Simulation summary

Task: estimate the HSE06 hybrid DFT result for Ta3MoN4 [P2/m].
Answer: density of states within about 0.4 eV of the Fermi level 0.288 states/eV per atom

Q: What does DFT-LDA give for SnAuCd [F-43m, #216]?
A: The density of states within about 0.4 eV of the Fermi level is 0.337 states/eV per atom.

Q: What does DFT (PBEsol) give for MoHf4C5 [R-3m, #166]?
A: The density of states within about 0.4 eV of the Fermi level is 0.226 states/eV per atom.

Task: estimate the vdW-DF3-opt1 result for Te_Se in CoHf6Se2 [P31m, #157] (1 in every 6 substituted).
Answer: density of states within about 0.4 eV of the Fermi level 0.629 states/eV per atom